compound & space group & system & method & remark & result \\
\hline
MgO & - & magnesium divacancy & HSE06 hybrid DFT & - & metastable charge-state transition level (−/2−) referenced to the VBM 0.93 eV; metastable charge-state transition level (−/2−) under the CBM 5.61 eV \\
(041) MnPd$_{7}$ surface & Cmmm & terminated by MnPd$_{7}$ over MnPd$_{7}$ & r2SCAN meta-GGA & - & work function 5.00 eV \\
Mg$_{2}$Zn$_{3}$SeS$_{4}$ & I$\bar{4}$m2 & Li replacing Mg & r2SCAN with HSE06 band edges & further charges may be stable & charge-state transition level (0/−) referenced to the VBM 1.02 eV; charge-state transition level (0/−) under the CBM 2.51 eV \\
rutile (TiO$_{2}$) & - & Ti vacancy & HSE06 hybrid DFT & sensitive to the host's soft mode; shallow levels aren't counted & lowest stable charge state -4 e \\
(110) ordered Hg$_{0.5}$Cd$_{0.5}$S surface & Pna2$_{1}$ & terminated by HgS over HgS, from the bulk band edges & r2SCAN+rVV10 & - & electron affinity (EA) 4.91 eV \\
ordered In$_{0.875}$Al$_{0.125}$As & F$\bar{4}$3m & In vacancy, 4a position (0, 0, 0), optimal growth conditions for forming this defect & r2SCAN+rVV10 with HSE06 band edges & further charges may be stable & charge-state +1 formation energy (E$_{F}$ at the VB maximum) 1.98 eV; charge-state 0 formation energy (E$_{F}$ at the VB maximum) 2.65 eV; charge-state -1 formation energy (E$_{F}$ at the VB maximum) 3.35 eV; charge-state -2 formation energy (E$_{F}$ at the VB maximum) 3.79 eV; charge-state -3 formation energy (E$_{F}$ at the VB maximum) 4.40 eV \\
(101) AgHg$_{2}$AlS$_{4}$ surface & I$\bar{4}$2m & terminated by a half layer of Ag over S & r2SCAN meta-GGA & - & γ$_{surf}$ 0.30 J m⁻² \\
(001) Ba$_{2}$ZnS$_{3}$ surface & Pnma & terminated by Ba over S and, on the other side, terminated by Zn over S & r2SCAN+rVV10 & - & γ$_{avg}$ 0.63 J m⁻²; height of occupied surface states above the valence-band maximum (VBM) 0.14 eV; average tensile surface stress (τ$_{11}$ + τ$_{22}$)/2 0.6 N/m \\
ThCl$_{4}$ & I4$_{1}$/amd & Y replacing Th & r2SCAN+rVV10 with HSE06 band edges & further charges may be stable & charge-state transition level (0/−) referenced to the VBM 1.36 eV; charge-state transition level (0/−) under the CBM 3.96 eV \\
As$_{2}$P & C2/m & - & r2SCAN+rVV10 & - & exfoliation energy 15.7 meV/Å²; exfoliation energy 67 meV per atom; exfoliation energy from a more stable stacking 19.5 meV/Å²; monolayer ionization energy 5.46 eV; monolayer electron affinity 3.98 eV \\
NaP & P2$_{1}$2$_{1}$2$_{1}$ & C replacing P, 4a (0.11, 0.56, 0.53) & r2SCAN with HSE06 band edges & - & zero-phonon transition energy for hole capture by the q = -1 defect 0.90 eV; Franck–Condon relaxation energy on hole trapping by the -1 charge state 0.36 eV; average phonon energy for hole capture in charge state -1 20 meV; Huang–Rhys factor S (lower bound, hole capture, q = -1) 17.6; classical hole capture barrier from the configuration coordinate diagram (initial charge -1) 0.20 eV; emission peak energy for radiative hole capture in charge state -1 0.54 eV \\
(110) Ba$_{3}$Sn$_{5}$ surface & Cmcm & terminated by Sn over Sn and 2 Ba & r2SCAN meta-GGA & - & outward relaxation of surface Sn atoms relative to the slab center 0.10 Å \\
InGaZnO$_{4}$ & P2/m & Al replacing Ga paired with Al replacing Zn, ordered alloy & HSE06 hybrid DFT & - & binding energy for Fermi level at the valence band maximum (energy cost of separating the pair) 0.00 eV; binding energy for Fermi level in the middle of the gap (energy cost of separating the pair) 0.00 eV; binding energy for Fermi level at the conduction band minimum (energy cost of separating the pair) 0.00 eV; binding energy for neutral pair from neutral constituents (energy cost of separating the pair) 0.00 eV \\
(131) C54 TiGe$_{2}$ surface & Fddd & terminated by TiGe$_{2}$ over TiGe$_{2}$ & r2SCAN meta-GGA & - & work function 4.32 eV \\
(110) BiIn$_{3}$Te$_{2}$ surface & I4/mmm & terminated by BiIn$_{3}$Te$_{2}$ over BiIn$_{3}$Te$_{2}$ & r2SCAN+rVV10 & - & work function 4.35 eV \\
BaP$_{4}$Te$_{2}$ & Pnma & Ge replacing P, crystallographic site 4c, frac. coords. [0.38, 0.25, 0.12] & HSE06 hybrid DFT & - & charge-state transition level (+/0) referenced to the VBM 0.27 eV; charge-state transition level (+/0) under the CBM 1.43 eV; charge-state transition level (0/−) referenced to the VBM 0.27 eV; charge-state transition level (0/−) under the CBM 1.43 eV \\